Calculated properties

Ca(BF4)F in C2/c
functional: r²SCAN
remark: has imaginary modes
largest imaginary phonon frequency: -18 cm^-1
high-frequency edge of the phonon DOS: 1172 cm^-1
highest zone-center longitudinal optical phonon frequency: 1172 cm^-1

C16H20CoO10 in P-1
functional: r²SCAN+rVV10
remark: has imaginary modes
largest imaginary phonon frequency: -42 cm^-1
high-frequency edge of the phonon DOS: 3593 cm^-1
highest zone-center longitudinal optical phonon frequency: 3588 cm^-1

Rb2K3IO6 in C2/m
functional: r²SCAN
remark: has imaginary modes
largest imaginary phonon frequency: -46 cm^-1
high-frequency edge of the phonon DOS: 645 cm^-1
highest zone-center longitudinal optical phonon frequency: 645 cm^-1

scandium vanadate in P2_1/c
functional: r²SCAN
remark: has imaginary modes
largest imaginary phonon frequency: -346 cm^-1
high-frequency edge of the phonon DOS: 813 cm^-1

CaYCuSe3 in Cmcm
functional: r²SCAN
remark: has imaginary modes
largest imaginary phonon frequency: -20 cm^-1
high-frequency edge of the phonon DOS: 243 cm^-1
highest zone-center longitudinal optical phonon frequency: 243 cm^-1

K4RuO5 in C2
functional: r²SCAN
remark: has imaginary modes
largest imaginary phonon frequency: -32 cm^-1
high-frequency edge of the phonon DOS: 784 cm^-1
highest zone-center longitudinal optical phonon frequency: 784 cm^-1

elpasolite Cs2KYF6
functional: r²SCAN
remark: has imaginary modes
largest imaginary phonon frequency: -47 cm^-1
high-frequency edge of the phonon DOS: 488 cm^-1

GeS in Pmma
functional: r²SCAN+rVV10
remark: has imaginary modes
largest imaginary phonon frequency: -19 cm^-1

Ca2TiSiO6 in Fm-3m
functional: r²SCAN
remark: has imaginary modes
largest imaginary phonon frequency: -154 cm^-1
high-frequency edge of the phonon DOS: 911 cm^-1

AlSbSe3 in Cmc2_1
functional: r²SCAN+rVV10
remark: has imaginary modes
largest imaginary phonon frequency: -10 cm^-1
high-frequency edge of the phonon DOS: 438 cm^-1
highest zone-center longitudinal optical phonon frequency: 438 cm^-1

UH8C14O6 in C2/m
functional: r²SCAN+rVV10
remark: has imaginary modes
largest imaginary phonon frequency: -57 cm^-1
high-frequency edge of the phonon DOS: 3216 cm^-1

Sn2VF6 in C2/c
functional: r²SCAN+U
remark: has imaginary modes
largest imaginary phonon frequency: -14 cm^-1
high-frequency edge of the phonon DOS: 489 cm^-1
highest zone-center longitudinal optical phonon frequency: 489 cm^-1

RbK2Gd(PO4)2 in P-3m1
functional: r²SCAN
remark: has imaginary modes
largest imaginary phonon frequency: -48 cm^-1
high-frequency edge of the phonon DOS: 1198 cm^-1
highest zone-center longitudinal optical phonon frequency: 1194 cm^-1

Ag2TiO3 in C2/c
functional: r²SCAN
remark: has imaginary modes
largest imaginary phonon frequency: -23 cm^-1
high-frequency edge of the phonon DOS: 738 cm^-1

Sr2AuO2F in R-3m
functional: r²SCAN
remark: has imaginary modes
largest imaginary phonon frequency: -36 cm^-1
high-frequency edge of the phonon DOS: 622 cm^-1
highest zone-center longitudinal optical phonon frequency: 622 cm^-1

PbBiFeTiO6 in Imm2
functional: r²SCAN+U
remark: has imaginary modes
largest imaginary phonon frequency: -65 cm^-1
high-frequency edge of the phonon DOS: 829 cm^-1
highest zone-center longitudinal optical phonon frequency: 829 cm^-1

CaMgSnF6 in P312
functional: r²SCAN
remark: has imaginary modes
largest imaginary phonon frequency: -46 cm^-1
high-frequency edge of the phonon DOS: 515 cm^-1
highest zone-center longitudinal optical phonon frequency: 515 cm^-1

β-Ni2As2O7 in C2/m
functional: r²SCAN+U
remark: has imaginary modes
largest imaginary phonon frequency: -96 cm^-1
high-frequency edge of the phonon DOS: 1095 cm^-1
highest zone-center longitudinal optical phonon frequency: 1095 cm^-1

Ba2PdO3 in Immm
functional: r²SCAN
remark: has imaginary modes
largest imaginary phonon frequency: -24 cm^-1

LaGe3 in R-3m
functional: r²SCAN
remark: has imaginary modes
largest imaginary phonon frequency: -49 cm^-1
high-frequency edge of the phonon DOS: 218 cm^-1

Ag2MgF4 in I4/mmm
functional: r²SCAN
remark: has imaginary modes
largest imaginary phonon frequency: -109 cm^-1
high-frequency edge of the phonon DOS: 611 cm^-1
highest zone-center longitudinal optical phonon frequency: 611 cm^-1

Ge2Ta2O7 in Cmc2_1
functional: r²SCAN
remark: has imaginary modes
largest imaginary phonon frequency: -184 cm^-1
high-frequency edge of the phonon DOS: 923 cm^-1

Ca5Ta4O15 in P-3m1
functional: r²SCAN
remark: has imaginary modes
largest imaginary phonon frequency: -204 cm^-1
high-frequency edge of the phonon DOS: 943 cm^-1

TlH5P2O8 in C2/c
functional: r²SCAN
remark: has imaginary modes
largest imaginary phonon frequency: -422 cm^-1
high-frequency edge of the phonon DOS: 3095 cm^-1

GaSe2 in Pm
functional: r²SCAN+rVV10
remark: has imaginary modes
largest imaginary phonon frequency: -16 cm^-1
high-frequency edge of the phonon DOS: 300 cm^-1
highest zone-center longitudinal optical phonon frequency: 300 cm^-1

Y3Mg2Sb3O14 in R-3m
functional: r²SCAN
remark: has imaginary modes
largest imaginary phonon frequency: -108 cm^-1
high-frequency edge of the phonon DOS: 833 cm^-1

calcium orthovanadate in R-3m
functional: r²SCAN
remark: has imaginary modes
largest imaginary phonon frequency: -121 cm^-1
high-frequency edge of the phonon DOS: 1012 cm^-1
highest zone-center longitudinal optical phonon frequency: 1012 cm^-1

GaP3O9 in Cc
functional: r²SCAN
remark: has imaginary modes
largest imaginary phonon frequency: -19 cm^-1
high-frequency edge of the phonon DOS: 1342 cm^-1
highest zone-center longitudinal optical phonon frequency: 1342 cm^-1

Ba6Co2ON6 in R-3
functional: r²SCAN
remark: has imaginary modes
largest imaginary phonon frequency: -61 cm^-1
high-frequency edge of the phonon DOS: 770 cm^-1

zinc metatitanate in R-3c
functional: r²SCAN
remark: has imaginary modes
largest imaginary phonon frequency: -137 cm^-1
high-frequency edge of the phonon DOS: 769 cm^-1

Bi2ScO4F in P4/mmm
functional: r²SCAN
remark: has imaginary modes
largest imaginary phonon frequency: -86 cm^-1
high-frequency edge of the phonon DOS: 655 cm^-1
highest zone-center longitudinal optical phonon frequency: 619 cm^-1

Sc3Al3C2O5 in P63/mmc
functional: r²SCAN
remark: has imaginary modes
largest imaginary phonon frequency: -67 cm^-1
high-frequency edge of the phonon DOS: 814 cm^-1